First-principles data

YSc2Ga intermetallic (P4/mmm) by DFT (r2SCAN) => closest Sc–Ga contact distance 2.91 Å, Y–Y nearest-neighbor distance 3.34 Å